First-principles data

[optB88-vdW//rev-vdW-DF2] layer of O adatoms on the Al-terminated (100) surface of NiAl, 1.0 nm² cell (remark: not checked against measurements; lies above a mixture of thinner and denser layers in rev-vdW-DF2): E_form per adsorbate (mean, 4.0 nm⁻², O2(g) reference) = -4.29 eV
[ωB97M-V//ωB97X-D3(BJ)] gaseous Co(acac)(C4H6), name: (acetylacetonato)(butadiene)cobalt (remark: not checked against measurements; spin-contaminated; a ground state's spin is unsure): IE_ad = 6.50 eV, EA_ad = 0.49 eV
[BEEF-vdW on rev-vdW-DF2 geometries] bare GaN(10-10), ordered monolayer of the phosphonic acid C12H27O3P (R-PO(OH)2 → RPO3H* + H*, R = dodecyl, H* on a surface anion), 2.43 molecules per nm², 2 per cell (remark: not checked against measurements; protons moved, so the layer isn't quite the equation's product): reaction energy per molecule relative to the uncoated surface and gas-phase molecules (negative = favorable) = -5.46 eV
[DFT (r2SCAN)] SiO2 on Si0.5Ge0.5(001) pseudomorphic to Si, Si dangling bond (backed by two Si and one Ge, a model of the Pb1 centre) near the interface, 1.0 Å into the Si0.5Ge0.5 from interface 1, total charge 0, reaction: Si-H → bare Si + H on a nearby anion (remark: one path at one site in one model; the same calculation in HSE06 missed its lab check): activation barrier in the forward direction = 2.67 eV, Ea,rev = 0.20 eV, reaction energy = 2.47 eV
[optB88-vdW//rev-vdW-DF2] Ru(CO)4 adsorbed on Al-terminated RuAl(100) precovered with 5.6 CH3 per nm², 1.07 nm² cell (remark: the same calculation in rev-vdW-DF2 missed its lab check on clean surfaces; the layer rearranges into a higher form than its reference, and a lower one may exist): adsorption energy E_ads (negative = bound) = -1.72 eV
[rev-vdW-DF2] 4H-SiC(0001), with one OH on each top Si atom, ordered monolayer of the silanetriol C2H8O3Si (O-H* + R-Si(OH)3 → O-Si(OH)2R* + H2O, R = ethyl), 4.07 molecules per nm², 1 per cell (remark: this kind of calculation missed its lab check; on the hexagonally stacked one of this polytype's two terraces; such changes were mostly too negative; the silanes aren't cross-linked; the uncoated slab has two close forms, which differ in work function): work function change upon coating (vacuum level shift, no band bending) = -0.10 eV
[r²SCAN+rVV10 on rev-vdW-DF2 geometries] clean RuO2(110) surface, ordered monolayer of the sulfonic acid C4H10O3S (R-SO3H → RSO3* + H*, R = butyl, H* on a surface anion), 5.1 molecules per nm², 2 per cell (remark: not checked against measurements; r2SCAN+rVV10's magnetism here may be an artefact): substrate work function before coating = 5.61 eV
[DD-RSH-CAM] tetragonal BaTiO3 (P4mm), Pt on Ba's site (remark: the perfect host is probably unstable at 0 K): photoluminescence linewidth at 300 K for recombination of a conduction-band electron with the defect in charge state +1 = 0.73 eV
[DFT (r2SCAN)] amorphous ternary oxide containing indium and zinc in a mole ratio of 1 to 3, O atom (bonded to 1 In and 3 Zn; 3.91 Å from the defect) at interstitial H (charge -1; as H on metal; nearest metals Zn at 1.6 Å, Zn at 2.4 Å, Zn at 2.4 Å, Zn at 2.7 Å and Zn at 3.2 Å) (remark: such values missed their lab check; a learned potential made the glass; usually not the lowest form at this charge; includes a lasting rearrangement of the glass): electric quadrupole coupling constant C_Q of the O-17 nucleus = -2.69 MHz, asymmetry ηQ of the quadrupole coupling tensor = 0.59
[rev-vdW-DF2] reaction TiCl4(g) + 4 Si2H6(g) → TiSi2(s) + 2 SiCl2(g) + 4 H2(g) + 4 SiH4(g), per TiCl4 consumed (remark: this method missed its lab check, putting depositions too far uphill): electronic energy change of the reaction, ΔE = 1.88 eV, Gibbs free energy of reaction at 200 °C and 1 bar partial pressure of each gas = -1.03 eV, Gibbs free energy of reaction at 300 °C and 1 bar partial pressure of each gas = -1.57 eV, Gibbs free energy of reaction at 400 °C and 1 bar partial pressure of each gas = -2.10 eV
[PBEsol on HSE06 geometries] HZO (Pc), Ga_Hf–Si_Hf complex, polar orthorhombic phase, Hf and Zr in alternate (001) planes, charge 0, spin 1/2, about C1 symmetry, nucleus: Zr with 7 O at 2.04 to 2.33 Å, 3.45 Å from the atom with the most spin (remark: a lower, rearranged state exists; the isotropic part is numerically unsure by about 3 MHz; the isotropic part lacks core polarization): a_iso(⁹¹Zr) = 4.73 MHz
[LAK on r²SCAN geometries] α-Ga2O3 (R-3c) with Zr on 6.25% of the Ga sites (2.6×10²¹ cm⁻³), periodic array of neutral dopants, at the undoped r2SCAN lattice, no spin-orbit coupling (remark: not checked against measurements; the band is ill-defined, so it's taken as rigid; the Fermi level is uncertain; dopant states pin the Fermi level, so the carrier count is an estimate): EF − EC = 1.648 eV
[HSE06 on r²SCAN geometries] amorphous ternary oxide containing indium and zinc in a mole ratio of 2 to 1, O atom (bonded to 3 In and 1 Zn; 3.72 Å from the defect) at an O vacancy with one H 2.8 Å away (charge -1; as H on metal; the missing O was bonded to 3 In; the metals nearest to the vacant site are In at 1.4 Å, Zn at 2.0 Å, Zn at 2.4 Å, In at 2.5 Å and Zn at 3.2 Å) (remark: such values missed their lab check; a learned potential made the glass; the structure isn't a minimum in HSE06; it may ionize in a larger cell; metals trap two of the electrons, and in HSE06 such forms are almost never as stable as charge +1): electric quadrupole coupling constant C_Q of the O-17 nucleus = -2.43 MHz
[r²SCAN+rVV10] perovskite BaZrO3 with 1 La for Ba and 1 Na for Ba in 8 formula units, lowest arrangement found, stress-free, space group P-4m2, pseudocubic axes a ≤ b ≤ c (remark: this method missed its lab check): soft-mode frequency along the a axis = 124 cm^-1, frequency of the soft mode polarized along b = 124 cm^-1, polar soft-mode frequency ωSM along c = 63 cm^-1, soft-mode fraction of the ionic dielectric constant along a = 0.13, soft-mode dielectric strength normalised to the sum over all polar phonons (E ∥ b) = 0.13, ratio of the soft-mode dielectric strength to the ionic permittivity along c = 0.40
[DFT (r2SCAN)] non-crystalline Ga2O3, O atom (bonded to 3 Ga; 2.88 Å from the defect) at an O vacancy holding two H (charge +2; as one H on metal and a hydroxyl; the missing O was bonded to 3 Ga; nearest metals Ga at 1.7 Å, Ga at 2.1 Å, Ga at 2.9 Å, Ga at 3.3 Å and Ga at 3.4 Å) (remark: not checked against measurements; a learned potential made the glass; without the cell's charged background, about 0.2 eV higher per unit of positive charge; with the core hole its sign may differ): O 1s XPS binding energy shift (initial-state approximation) referenced to the mean of all O sites in the defect-free film = 0.45 eV, initial-state O 1s core-level binding energy shift relative to the same atom in the defect-free structure = 0.09 eV
[ωB97M-V/SMD//B3LYP-D4] the aqueous cleavage of the Si-N bond of Si(NH2)3-N(SiH3)2 (a cluster model of silicon nitride) by HF with H3PO4, 3 further explicit waters, etchant at 1 mol/L, its parts already together, associative path (remark: this method missed its lab check): Gibbs energy at 25 °C of the third activated complex (formation of the Si–O bond and transfer of hydrogen) taking the separated reactants as zero = -55.8 kJ/mol, G_rel of the 3rd intermediate (adduct, T = 25 °C, zero at isolated reactants) = -155.3 kJ/mol